Within hybrid DFT (HSE06), Sn2AlPd6(10-10) (P-62m) (6.1 Å film) is found to have a density of states within about 0.2 eV of the Fermi energy of 0.265 states/eV per atom.
Within hybrid DFT (HSE06), the (100) surface of BaIrRhB2 (I-4m2) (3.9 Å film) (remark: doubtful) is found to have a density of states within about 0.2 eV of the Fermi energy of 0.467 states/eV per atom.
Within HSEsol, a thin (11-20)-oriented layer of TiHf3P4 (about 7 Å thick) is found to have a density of states within about 0.2 eV of the Fermi energy of 0.433 states/eV per atom.
Within DFT (PBEsol), Al2Pd4YCa (P-6m2) is found to have a density of states within about 0.2 eV of the Fermi energy of 0.516 states/eV per atom, a GH of 37.56 GPa, a Young's modulus E in the Hill approximation of 98.39 GPa, an elastic stiffness c11 of 163.3 GPa, an elastic stiffness c12 of 84.87 GPa and an elastic stiffness c13 of 53.68 GPa.
Within DFT (r2SCAN), the (110) surface of CaMgLaAg (P4mm) (8.0 Å film) is found to have a density of states within about 0.2 eV of the Fermi energy of 0.858 states/eV per atom.
The (10-10) surface of HfNiGe (P63mc) (10.5 Å film) was studied in DFT (r2SCAN), where its density of states within about 0.2 eV of the Fermi energy equals 0.586 states/eV per atom.
CuNi3Sn2Sb (Cm) was studied in DFT (PBEsol), where its density of states within about 0.2 eV of the Fermi energy equals 0.442 states/eV per atom, its GH equals 45.42 GPa, its Young's modulus E in the Hill approximation equals 120.8 GPa, its νH equals 0.330, its longitudinal sound speed in the polycrystalline material equals 4.543 km/s and its transverse elastic wave velocity in the polycrystal equals 2.287 km/s.
Cu5NiPt2(11-20) (R3m) (3.9 Å film) was studied in DFT (r2SCAN), where its density of states within about 0.2 eV of the Fermi energy equals 0.471 states/eV per atom, its spin polarization near the Fermi level equals -25.44 % and its largest on-site spin moment equals 1.014 Bohr magnetons.
Sn2RhLa(100) (Cmcm) (11.3 Å film) was studied in hybrid DFT (HSE06), where its density of states within about 0.2 eV of the Fermi energy equals 0.516 states/eV per atom.
Within MGGAC, a thin (010)-oriented layer of SnCuAuAg (about 9 Å thick (on the ordered crystal's own axes)) is found to have a density of states within about 0.2 eV of the Fermi energy of 0.284 states/eV per atom.
GaIn2Te3(100) (I4/mmm) (4.3 Å film) was studied in DFT (LDA), where its density of states within about 0.2 eV of the Fermi energy equals 0.413 states/eV per atom.
Within DFT (r2SCAN), LaO2(010) (P-1) (12.7 Å film) is found to have a density of states within about 0.2 eV of the Fermi energy of 0.641 states/eV per atom.
Within r2SCAN+rVV10, CoFe2 (P-3m1) is found to have a density of states within about 0.2 eV of the Fermi energy of 0.346 states/eV per atom, a spin polarization near the Fermi level of -24.81 % and a largest on-site spin moment of 2.947 Bohr magnetons.
Within hybrid DFT (HSE06), MoW4Ta(001) (P21/m) (15.5 Å film) is found to have a density of states within about 0.2 eV of the Fermi energy of 0.367 states/eV per atom.
Within r2SCAN+rVV10, Ni5Pt6P(001) (Immm) (11.5 Å film) is found to have a density of states within about 0.2 eV of the Fermi energy of 0.975 states/eV per atom, a spin polarization near the Fermi level of -53.69 % and a largest on-site spin moment of 1.062 Bohr magnetons.
Within optPBE-vdW, CoIr6Ru5(001) (Immm) (17.0 Å film) (remark: doubtful) is found to have a density of states within about 0.2 eV of the Fermi energy of 1.195 states/eV per atom, a spin polarization near the Fermi level of -3.38 % and a largest on-site spin moment of 0.916 Bohr magnetons.
Al5Fe(001) (Pmma) (20.8 Å film) was studied in DFT (r2SCAN), where its density of states within about 0.2 eV of the Fermi energy equals 0.375 states/eV per atom.
Within r2SCAN+rVV10, Ni2PtB(010) (Cmcm) (8.3 Å film) is found to have a density of states within about 0.2 eV of the Fermi energy of 0.649 states/eV per atom.
W3V3N4(110) (P4mm) (6.1 Å film) was studied in hybrid DFT (HSE06), where its density of states within about 0.2 eV of the Fermi energy equals 0.345 states/eV per atom.
Within optB88-vdW, Ga2BaGe2(010) (Cmcm) (10.7 Å film) is found to have a density of states within about 0.2 eV of the Fermi energy of 0.355 states/eV per atom.
Ir5MoTi4(110) (P4/mmm) (8.1 Å film) was studied in DFT (LDA), where its density of states within about 0.2 eV of the Fermi energy equals 0.940 states/eV per atom.
A thin (100)-oriented layer of IrFeB (about 8 Å thick (on the ordered crystal's own axes), with Mn for the outermost Fe) was studied in DFT (r2SCAN), where its density of states within about 0.2 eV of the Fermi energy equals 0.456 states/eV per atom, its spin polarization near the Fermi level equals -19.45 % and its largest on-site spin moment equals 4.063 Bohr magnetons.
Ni2LaMgSi2(11-20) (P-3m1) (8.2 Å film) was studied in MS-B86bl, where its density of states within about 0.2 eV of the Fermi energy equals 0.741 states/eV per atom.
Within DFT (PBEsol), the (100) surface of La4InTe3 (I4/mmm) (9.6 Å film) is found to have a density of states within about 0.2 eV of the Fermi energy of 0.528 states/eV per atom.
The (100) surface of Ta4Ga2C (Pbam) (3.6 Å film) was studied in DFT (r2SCAN), where its density of states within about 0.2 eV of the Fermi energy equals 1.105 states/eV per atom.
Zn3Cu2Ta(110) (P4/mmm) (4.0 Å film) was studied in DFT (PBEsol) (remark: doubtful), where its density of states within about 0.2 eV of the Fermi energy equals 0.461 states/eV per atom.
Within DFT (r2SCAN), InAuPd (R-3m) is found to have a density of states within about 0.2 eV of the Fermi energy of 0.397 states/eV per atom.
cobalt monogermanide(001) (Pnma) (9.1 Å film) was studied in optB86b-vdW, where its density of states within about 0.2 eV of the Fermi energy equals 0.775 states/eV per atom.
Within hybrid DFT (HSE06), Rh4FeSi2(10-11) (R-3m) (10.4 Å film) is found to have a density of states within about 0.2 eV of the Fermi energy of 0.275 states/eV per atom, a spin polarization near the Fermi level of -16.61 % and a largest on-site spin moment of 3.574 Bohr magnetons.
IrTaHf2(110) (P4/mmm) (4.6 Å film) was studied in hybrid DFT (HSE06), where its density of states within about 0.2 eV of the Fermi energy equals 0.572 states/eV per atom.
Within DFT (r2SCAN), Zn2Au2Sr (P4/nmm) (remark: doubtful: the k-mesh, or the interpolation on it, may be too coarse) is found to have a density of states within about 0.2 eV of the Fermi energy of 0.428 states/eV per atom.
The (110) surface of Sc4Ru3Si (P4/mmm) (11.4 Å film) was studied in hybrid DFT (HSE06), where its density of states within about 0.2 eV of the Fermi energy equals 0.364 states/eV per atom.